Computed values

crystal  space group  method  inverse range of the screening [Å⁻¹]
Cd₃SnSe₅  P1  a fit to the RPA's screening (on r2SCAN's bands)  1.18